DFT results

Task: estimate the HSE06+D3(BJ)-ATM result for ordered Sn<sub>0.5</sub>Ge<sub>0.5</sub>O<sub>2</sub> [Cmmm, #65].
Answer: calculated band gap 2.84 eV

Task: estimate the PBE0@PBE result for the InAl<sub>2</sub>As<sub>3</sub>(100) surface [I-4m2, #119] (8.2 Å film).
Answer: calculated band gap 2.35 eV